r2SCAN+rVV10 gives the reaction AlMe2* → AlMe* + Me* (further dissociation; following AlMe3 → AlMe2* + Me*; the grafted Al is bonded to two Ge of the surface) on bare Ge(100)-p(2×2), buckled-dimer reconstruction (surface cell area 1.28 nm²) (remark: not checked against measurements) an energy barrier of 0.78 eV and an activation energy of the reverse reaction of 1.03 eV.
r2SCAN meta-GGA predicts that a Cl–P defect pair (Cl_Te–P_Te) in cadmium telluride (CdTe) (charge 0, atom: Cd with 1 P at 2.47 Å and 2 Te at 2.83 Å, 2.5 Å from the defect) has a ground-state q_Bader(Cd) of 0.59 e and a shift in the QTAIM atomic charge of Cd from its value in the defect-free crystal of -0.01 e.